We ran DFT (PBEsol) on Ti3C2Ge in P63/mmc and found that its volume is 12.0 Å³ per atom.

When AlScYN<sub>3</sub> in I4mm (under 12 GPa) is calculated with DFT (PBE), the lattice constant a is 3.200 Å, the lattice constant c is 13.22 Å, the density is 4.978 g/cm³, the mean distance to the nearest neighbour is 2.051 Å, the shortest distance from Y to its first shell of neighbours is 2.250 Å and the longest distance from Y to its first shell of neighbours is 2.373 Å.